GGA-PBEsol predicts that a 2D sheet of Mo2S2SeTe (+2.4% equibiaxial in-plane strain) has a mh* (harmonic average over directions) of 4.683 m_0, an energy difference ΔE with respect to the unstrained lattice of 14.46 meV atom⁻¹ and an average in-plane stress (tensile positive) of 3.143 N/m.
PBEsol+U+D3(BJ)-ATM gives rhombohedral ULa6O12 [R-3] a mh* (harmonic average over directions) of 3.815 m_0.